Calculated properties

When Ge7C (Pmm2) is calculated with r2SCAN, the formation energy from the elements is 0.27 eV atom⁻¹.